First-principles data

The reaction P-O + NH3 → P-NH2 + H-O of one molecule with one P-O bond in BPSG with an atomic ratio B:P:Si = 3:2:14 (modeled as Si₂₈B₆P₄O₇₅) (final state of the reaction at a single representative bond with d(P–O) = 1.57 Å, ∠P–O–Si = 138°, attacked P bonded to 4 O, leaving O to 1 P + 1 Si) was studied in r2SCAN+rVV10 (remark: the glass is a bond-switching model), where its distance from the attacked P to the leaving O equals 2.99 Å, its distance from the attacked P to the molecule's N equals 1.61 Å, its distance from the molecule's N to the transferred H equals 3.76 Å and its distance from the leaving O to the transferred H equals 1.00 Å. Within r2SCAN+rVV10, the reaction P-O + H2 → P-H + H-O of one molecule with one P-O bond in Si₃₂P₄O₇₄ supercell representing PSG with Si/P = 8 (single typical bond, r = 1.55 Å, nearest neighbors 4 O for the attacked P and 1 P + 1 Si for the leaving O, θ = 145° at that O, molecule alongside but not yet reacted) (remark: the glass is a bond-switching model) is found to have a distance from the attacked P to the leaving O of 1.55 Å, a distance from the attacked P to the molecule's attacking H of 3.09 Å, a distance from the molecule's attacking H to the transferred H of 0.75 Å and a distance from the leaving O to the transferred H of 2.58 Å.